Calculated properties

## HfZrO4 (space group Pc), La on Hf's site next to Y on Hf's site, polar orthorhombic phase, Hf and Zr in alternate (001) planes, charge -1, spin 1/2, about C1 symmetry, nucleus: Y with 8 O at 2.15 to 2.94 Å, part of the defect, 2.22 Å from the atom with the most spin
DD-PBE0 on HSE06 geometries results
remark: this charge is never the stable one; the isotropic part lacks core polarization
isotropic HFCC of ⁸⁹Y: 7.40 MHz
⁸⁹Y dipolar hyperfine coupling constant T (A∥ = A_iso + 2T): -0.48 MHz